Computed values

| Formula | Symmetry | System | Functional | Remark | Result |
|---|---|---|---|---|---|
| Mg2SnGeP4 | I-4, #82 | for T = 300 K | DFT-r2SCAN | - | cubic anharmonic force as a percentage of the harmonic force at classical thermal displacements 17; four-phonon share of heat-carrying phonon scattering in per cent 6; Wigner coherence term as a percentage of total κL 1 |
| tavorite-type LVPF | - | - | r2SCAN+U | - | rms displacement u_rms of Li along [100] at T = 298 K 0.123 Å; Li rms displacement from equilibrium along b, ⟨u_b²⟩^(1/2), at 298 K 0.115 Å; 298 K rms displacement ⟨u_c²⟩^(1/2) of lithium atoms 0.177 Å; rms displacement u_rms of V along [100] at T = 298 K 0.068 Å; V rms displacement from equilibrium along b, ⟨u_b²⟩^(1/2), at 298 K 0.062 Å; 298 K rms displacement ⟨u_c²⟩^(1/2) of vanadium atoms 0.066 Å |
| β-iron tetraphosphide | - | for T = 300 K | DFT-r2SCAN | - | lattice thermal conductivity κL of an individual 100 nm crystallite along the a axis 26 W/(m·K); lattice thermal conductivity along the b axis within a single 100 nm grain 21 W/(m·K); lattice thermal conductivity along the c axis within a single 100 nm grain 20 W/(m·K) |
| Tl3BO3 | P63/m | - | DFT-r2SCAN | - | average second-order on-site IFC of Tl atoms 60 N/m; average second-order on-site IFC of B atoms 555 N/m; average second-order on-site IFC of O atoms 251 N/m |
| CsCdPO4 (cesium cadmium orthophosphate) | P2_1, #4 | - | DFT-r2SCAN | signs depend on the cell's orientation | electronic term of the EO tensor element r52 0.34 pm/V; electronic term of the EO tensor element r41 0.33 pm/V; electronic term of the EO tensor element r61 -0.37 pm/V; electronic term of the EO tensor element r22 0.58 pm/V; electronic term of the EO tensor element r43 -0.05 pm/V; electronic term of the EO tensor element r63 0.33 pm/V |
| Sr2CaAsN | Imma | electrons | HSE06 with spin–orbit coupling | - | Seebeck coefficient S at T = 900 K and doping concentration 1e+18 cm⁻³ -470 uV/K; Seebeck coefficient S at T = 900 K and doping concentration 1e+19 cm⁻³ -278 uV/K; Seebeck coefficient S at T = 900 K and doping concentration 1e+20 cm⁻³ -125 uV/K |
| Cs2PSe5 | P-1, #2 | - | r2SCAN+rVV10 | without LO-TO splitting | ω_max(Γ) 470 cm^-1 |
| stannite-type AZTS | - | Zn 2p3/2 core level | DFT-HSE06 | - | VBM-referenced binding energy (BE) 1018.43 eV |
| Ba2ZrTiO6 | Fm-3m, #225 | for T = 600 K | DFT-r2SCAN | - | Λ_median of heat-carrying phonons 2.3 nm; κ-weighted median phonon speed 3.3 km/s; median τph (heat carriers) 1.1 ps |
| AsTeS2 | P1, #1 | - | DFT-r2SCAN | signs depend on the cell's orientation | nonlinear optical coefficient d22 -60.8 pm/V; nonlinear optical coefficient d33 -27.8 pm/V; nonlinear optical coefficient d32 -27.4 pm/V; nonlinear optical coefficient d23 13.4 pm/V; nonlinear optical coefficient d13 -13.1 pm/V; nonlinear optical coefficient d11 -11.5 pm/V |
| Ca3Si2P4 | P21/c | at 600 K | DFT-r2SCAN | - | Λ_median of heat-carrying phonons 23 nm; κ-weighted median phonon speed 3.6 km/s; median τph (heat carriers) 6.2 ps |
| Zr6Pd7Al16 | Fm-3m | - | DFT-r2SCAN | - | room-temperature resistivity 49.0 μΩ-cm |